Computed values

We ran PBEsol on a (100)-oriented surface of AgAl5 (C2/m, no. 12) (21.0 Å film) and found that its computed band gap is 0.00 eV.

We ran PBE on a neutral vacant silicon site in B27 TiSi (32-atom cell) and found that its mean outward shift of the defect site's first shell of neighbours is -0.021 Å and its largest shift of a host atom is 0.130 Å.

We ran LDA on a mercury-on-gallium substitution (site 2 of 4) in Ga4TeSe2S (P3m1, no. 156) (1 in 16) (remark: doubtful) and found that its net spin moment of the cell is 0.463 μB and its largest spin moment on one atom is 0.040 μB.

When a barium-on-lanthanum substitution in LaNbO4 (I41/a, no. 88) (1 in 4) is calculated with PBE, the lattice constant a is 5.504 Å, the lattice constant c is 11.90 Å, the mean distance from the doped site to its 8 nearest neighbours is 2.700 Å and the change in volume per atom is 3.924 %.

When NbWS3Se (C2/m, no. 12) is calculated with rev-vdW-DF2, the computed band gap is 0.00 eV.

When a (010)-oriented surface of Zn4S3Se (Cm, no. 8) (3.8 Å film) is calculated with LDA, the computed band gap is 3.09 eV.

When the (001) surface of fcc Yb (Fm-3m) (16.1 Å film) is calculated with r²SCAN, the mean distance to the nearest neighbour is 3.799 Å, the distance between the film's outermost nuclei is 13.54 Å and the shortest distance between two atoms is 3.799 Å.

When the (001) surface of Nb5Sb4 (I4/m) (5.4 Å film) is calculated with PBEsol (remark: doubtful: it includes the strain energy of another functional's geometry), the surface energy is 1.68 J/m².